Within r2SCAN+rVV10 with HSE06 band edges, the FeNi (101)/SrMg2Bi2 (0001) interface (remark: this method failed a lab check: a barrier's change between two metals on one substrate) is found to have an Ec − EF at the interface of 0.39 eV.

Within r2SCAN+rVV10, P-3m1 HfTe2(0001) on Fm-3m PbS(110) is found to have a shortest interatomic distance across the interface of 3.46 Å and a dipole-induced potential shift at the interface of 0.27 eV.

the InSb (110)/OsSi (110) heterojunction was studied in r2SCAN+rVV10 with HSE06 band edges, where its ΔEv (InSb relative to OsSi) equals -0.60 eV and its ΔEc (InSb relative to OsSi) equals -1.31 eV.

Within DFT-r2SCAN, PdGa5 on β-Ga2O3 (001) is found to have an interfacial energy γ of 0.85 J/m2.

NbSb on amorphous HfO2 was studied in DFT-r2SCAN (remark: a learned potential made the glass; this method failed a lab check: effective work function on HfO₂), where its Φm,eff equals 4.309 eV.

the CoGe2 (201)/Ba3As2O8 (01-12) interface was studied in r2SCAN+rVV10 with HSE06 band edges (remark: this method failed a lab check: a barrier's change between two metals on one substrate), where its Ec − EF at the interface equals 2.19 eV and its EF − Ev at the interface equals 4.08 eV.

the NdCd (100)/CdO (100) interface was studied in r2SCAN+rVV10 with HSE06 band edges (remark: this method failed a lab check: a barrier's change between two metals on one substrate; 4f levels left out), where its Ec − EF at the interface equals -1.46 eV and its EF − Ev at the interface equals 2.34 eV.

Within DFT-r2SCAN, Pt3Nb on top of a-Al2O3 (remark: a learned potential made the glass; this method failed a lab check: effective work function on HfO₂) is found to have a Φm,eff of 4.902 eV.